DFT results

1. zinc-blende gallium monophosphide in F-43m, tellurium dopant on a phosphorus site paired with an oxygen dopant on a phosphorus site, charge +1, spin 1/2, about C1 symmetry, nucleus: P with 4 Ga at 2.34 to 2.36 Å, 2.36 Å from the atom with the most spin: PBEsol on HSE06 geometries (remark: this charge is never the stable one; the isotropic part lacks core polarization; in a test radical the isotropic part was over 25% off the all-electron value) ³¹P isotropic hyperfine interaction a_iso 54.5 MHz, dipolar ³¹P hyperfine coupling T (A∥ = A_iso + 2T) 11.7 MHz